First-principles data

Compound; Method; Ev(film) - Ev(substrate) [eV]; Ec(film) - Ec(substrate) [eV]
tetragonal Ca2ZnN2(001) with a cubic YN(100) overlayer; r²SCAN+rVV10 with HSE06 band edges; 0.0429; -0.491
Fm-3m SrS(100) on Ia-3d Y3Al5O12(100); r²SCAN+rVV10 with HSE06 band edges; 2.24; -0.590
cubic TiPtSn(100) with a cubic NaF(100) overlayer; r²SCAN+rVV10 with HSE06 band edges; -4.45; 3.18
cubic CaTe(100) with a rock-salt LiF(100) overlayer; r²SCAN+rVV10 with HSE06 band edges; -5.92; 3.90